DFT results

We ran HISS on C substituting for O, with extra H, close to the interface of amorphous Al2O3 with bixbyite-type In2O3(001) (site in bixbyite In2O3, depth 2.5 Å, origin at interface 1) (remark: one site in one model; one charge is only metastable; the passivant doesn't stay bonded at the defect; includes a wider rearrangement of the stack; its depth differs with its charge; the same calculation in HSE06 missed its lab check) and found that its transition level above valence band of bixbyite In2O3 (+5/+4) is 3.70 eV and its transition level above valence band of bixbyite In2O3 (+3/+2) is 4.50 eV.

When a free-standing 1.91 nm thick (111) film of TaN (Fm-3m) (15 atomic layers, both faces Ta-terminated, 300 K, current along [1-21]) is calculated with RPBE on rescaled r²SCAN geometries (remark: not checked against measurements), the ballistic conductance per width (Fermi level shifted by -0.2 eV) is 20.6 G₀/nm, the ballistic conductance per width (Fermi level shifted by -0.1 eV) is 21.5 G₀/nm, the ballistic conductance per width (Fermi level shifted by +0.1 eV) is 23.6 G₀/nm and the ballistic conductance per width (Fermi level shifted by +0.2 eV) is 23.7 G₀/nm.

When Cd on B's site at the As core of the 90° Shockley partial in BAs (F-43m) (Burgers vector 1/6⟨112⟩, line along ⟨110⟩, glide plane (111), core structure: glide set, with the double-period reconstruction, one defect per 13.5 Å of line) is calculated with r2SCAN, the distance from Cd to its nearest atom (in the bulk, charge -1) is 2.39 Å and the Löwdin charge of Cd (in the bulk, charge -1) is 1.34 e.

When a (110) superlattice of perovskite SrTiO3 and SrZrO3 (3 and 1 cation planes in turn, stress-free, space group P21, pseudocubic axes a ≤ b, single domain at 0 K and fixed strain) is calculated with LDA (remark: the same calculation in r2SCAN+rVV10 missed its lab check; the cell is polar, so this may be a frozen ferroelectric's response; omits the quantum motion that keeps real SrTiO3 non-polar), the lowest principal static permittivity is 53.1, the middle principal static permittivity is 78.8 and the highest principal static permittivity is 119.

When an O atom (bonded to H, and to Si of the surface; donating an H bond to O) of intact adsorbed OH on amorphous SiO2 surface with OH at an areal density of 4.1 nm⁻² (coverage = 0.69/nm2) is calculated with PBEsol ΔSCF on r²SCAN+rVV10 geometries (remark: its lab check passed, but had no case like this; one small patch, and a learned potential made the glass; the surface is metastable, as it has a lower form; a bond of the surface opens), the core-level O 1s binding energy (from the vacuum level of the adsorbate-free surface, calibrated to one measured line) is 537.75 eV and the core-level O 1s binding-energy shift (relative to the substrate's own line) is -0.41 eV.

We ran PBE0-D3(BJ)//ωB97X-D3(BJ) on the exchange reaction TiH3Br(g) + AlH3(g) → TiH4(g) + AlH2Br(g) (remark: not checked against measurements) and found that its reaction enthalpy at 298 K is 51.2 kJ/mol.

We ran r2SCAN on an O atom (neighbours Ga at 1.84 Å (which has 4 O), Zn at 1.91 Å (4 O), Zn at 1.96 Å (4 O); 3.57 Å from the defect) at an O vacancy holding one H (charge -1; as H on metal; the missing O was bonded to 2 Ga and 1 Zn; nearest metals Ga at 1.7 Å, Zn at 1.9 Å, Ga at 2.5 Å, Zn at 3.2 Å and Ga at 3.3 Å) in a-InGaZnO (In:Ga:Zn = 1:3:6) (remark: such values missed their lab check; a learned potential made the glass; it may ionize in a larger cell; metals trap two of the electrons, and in HSE06 such forms are almost never as stable as charge +1) and found that its quadrupole coupling C_Q of ¹⁷O is 3.12 MHz and its field-gradient asymmetry η is 0.21.

We ran harmonic transition-state theory on optB88-vdW//rev-vdW-DF2 on the formation of CH3CC* and H* from CH3CCH* on the Al/Ni-terminated NiAl(110) slab with Al(CH3) preadsorbed at a surface density of 5.3 nm⁻² (cell cross-section 0.94 nm^2) (remark: the same calculation in rev-vdW-DF2 missed its lab check on clean surfaces' barriers; the layer rearranges into a higher form than its reference, and a lower one may exist) and found that its log10 of the forward rate constant in s⁻¹ (200 °C) is -3.7, its log10 of the forward rate constant in s⁻¹ (300 °C) is -0.5, its log10 of the forward rate constant in s⁻¹ (400 °C) is 1.8 and its log10 of the backward rate constant in s⁻¹ (300 °C, per site at unit coverages) is 2.1.

We ran r2SCAN on S-substituted cubic BN (F-43m) ([S] = 5.3×10²¹ cm⁻³, 6.25% of N sites) (periodic neutral impurities, r2SCAN lattice of the undoped host, spin-orbit coupling neglected) (remark: not checked against measurements; the Fermi level is uncertain) and found that its Fermi level above the conduction band edge is 1.027 eV.

When silicon carbide (F-43m, no. 216) (relaxed [100] tensile loading at a fixed hydrostatic pressure of −2 GPa, stress and strain measured from equilibrium at that pressure) is calculated with RPBE, the true tensile stress (at 30% tensile strain) is 81.5 GPa, the true tensile stress (at 32.5% tensile strain) is 82.7 GPa, the true tensile stress (at 35% tensile strain) is 82.2 GPa and the true tensile stress (at 37.5% tensile strain) is 80.5 GPa.

We ran HSE06 on the nitrogen vacancy with added hydrogen near the interface between Si3N4 and (001) silicon (2.1 Å into the a-Si3N4 from interface 1) (remark: one site in one model; includes a wider rearrangement of the stack; the defect moves or rebonds away from this site; not checked against measurements) and found that its binding energy (positive if bound) relative to a free H atom (charge 0 before and after) is 5.07 eV, its binding energy (positive if bound) relative to a free H atom (charge -1 before and after) is 4.04 eV and its binding energy (positive if bound) relative to a free H atom (Fermi level at the CBM of Si) is 5.07 eV.

We ran HSE06 on substitutional Ag on the Ti site (AgTi) in rutile titanium dioxide (P42/mnm, no. 136) (charge 0, spin 1/2, about D2h symmetry, nucleus: Ti with 6 O at 1.92 to 2.02 Å, 2.97 Å from the atom with the most spin, mean of 2 alike) (remark: hardly checked against measurements for such a metal; this charge is never the stable one) and found that its principal ⁴⁷Ti hyperfine value (smallest in size) is 0.61 MHz, its principal ⁴⁷Ti hyperfine value (middle in size) is 0.63 MHz, its principal ⁴⁷Ti hyperfine value (largest in size) is 1.20 MHz and its core-polarization part of the isotropic ⁴⁷Ti hyperfine coupling is 0.44 MHz.

We ran r2SCAN on a Zn atom (bonded to 4 O; 2.45 Å from the defect) at interstitial H (charge +1; as a hydroxyl; nearest metals Zn at 2.4 Å, Zn at 2.5 Å, Zn at 2.5 Å, Zn at 2.6 Å and Zn at 2.8 Å) in amorphous Ga-Zn oxide (Ga:Zn = 1:5) (remark: such values missed their lab check; a learned potential made the glass; includes a lasting rearrangement of the glass) and found that its quadrupole coupling C_Q of ⁶⁷Zn is -17.0 MHz and its field-gradient asymmetry η is 0.41.

When substitutional Cd on the Mo site (CdMo) in molybdenum disilicide (I4/mmm, no. 139) (chemical potentials bounded by the elemental phases or spontaneous vacancy formation, competing compounds not considered) is calculated with PBEsol on r²SCAN geometries (remark: not checked against measurements; may not be converged with the cell's size), the solution energy (Mo-rich, Cd from bulk Cd) is 4.82 eV and the solution energy (Si-rich, Cd from bulk Cd) is 3.02 eV.

When lithium fluoride (Fm-3m, no. 225) (shear plane (001), shear direction [110], remaining stresses zero) is calculated with r2SCAN, the lowest phonon frequency (over a small supercell's wavevectors without the translations, negative if imaginary, at 21% shear strain) is 3.27 THz.

When an In atom (bonded to 6 O at 2.10 to 2.39 Å) in amorphous In-Ga oxide (In:Ga = 3:1) (defect-free, quenched sample 7) is calculated with LAK on r²SCAN geometries (remark: such values missed their lab check, which had only other elements; a learned potential made the glass), the quadrupole coupling C_Q of ¹¹⁵In is -156 MHz.